First-principles data

r2SCAN ΔSCF on r2SCAN+rVV10 geometries gives a Cl atom (bonded to In) of intact adsorbed InCl3 on bare amorphous InGaZnO4 (coverage 0.86 per nm²) (remark: its lab check passed, but had no case like this; one small patch, and a learned potential made the glass) a core-level Cl 2p3/2 binding energy (from the vacuum level of the adsorbate-free surface, calibrated to one measured line) of 204.17 eV.

r2SCAN ΔSCF on r2SCAN+rVV10 geometries gives an O atom (bonded to O and 2 Hf of the surface) of adsorbed atomic O on hydroxylated m-HfO<sub>2</sub>(-111) with terminal and bridging OH coverages of 2.3 and 2.3 nm⁻² (coverage 0.76 × 10¹⁴ cm⁻²) (remark: not checked against measurements) an initial-state part of the O 1s shift (relative to O bonded to 2 H in gaseous H2O) of 1.59 eV.